C (Fd-3m), Al on C's site next to Be on C's site, charge 0, spin 1/2, about Cs symmetry, nucleus: C with 3 C at 1.50 to 1.51 Å and 1 Al at 1.97 Å, with the most spin by DD-PBE0 on HSE06 geometries => ¹³C Fermi contact term a 72.4 MHz, dipolar ¹³C hyperfine coupling constant T (A∥ = a_iso + 2T) 40.4 MHz, integrated spin magnetization in the atom's Voronoi volume 0.342 electrons
4H-SiC, Sc–Cl defect pair (ScSi–ClC), 4H polytype, charge -1, spin 1/2, on the hexagonal site of C and the quasi-cubic site of Si, about C1 symmetry, nucleus: C with 4 Si at 1.86 to 1.90 Å, 4.37 Å from the atom with the most spin by r2SCAN on HSE06 geometries (remark: in a test radical the isotropic part was over 25% off the all-electron value) => ¹³C Fermi contact term a 29.0 MHz, dipolar ¹³C hyperfine coupling constant T (A∥ = a_iso + 2T) 0.92 MHz